Computed values

monoclinic Y5Se7 [C2/m, No. 12]
functional: r²SCAN+rVV10
average Bader charge of Y: 1.92 e
average Bader charge of Se: -1.37 e

Sc4ZnGa3 [R-3m]
functional: r2SCAN meta-GGA
average volume of scandium atoms by Bader partitioning: 12.2 Å^3
average volume of zinc atoms by Bader partitioning: 22.3 Å^3
average volume of gallium atoms by Bader partitioning: 25.7 Å^3